Simulation summary

According to LDA, CuAgIn2Te4 (I-4, No. 82) has a formation energy referenced to the I-42d phases of CuInTe2 and AgInTe2 of 2.014 meV/atom.